First-principles data

We ran r2SCAN on r2SCAN+rVV10 geometries on a surface Mo atom (bonded to 10 Mo, and to O of the adsorbate; 1.2 Å below the adsorbate-free surface's top heavy atom) beside reacted Si(OEt)4 (split into C6H15O3Si (on Mo and O) and C2H5O (on Mo)) on Mo(110)-(2×1)-O (θ = 1/2, 3-fold hollow sites) (coverage = 0.89/nm2) (remark: other products may be lower) and found that its ground-state partial charge on Mo from Bader analysis is 0.24 e and its Bader charge of Mo with the core hole (hole charge included) is -0.18 e.